ZrCuZn5 (P4/mmm, No. 123)
functional: DFT-r2SCAN
volume: 15.8 Å³/atom

KPdF4 (Cmcm, No. 63)
functional: DFT-r2SCAN
volume: 16.0 Å³/atom

Y7Te (Cmcm, No. 63)
functional: DFT-r2SCAN
volume: 31.8 Å³/atom

MgNiI4 (P2/m, No. 10)
functional: r2SCAN+U+rVV10
volume: 32.1 Å³/atom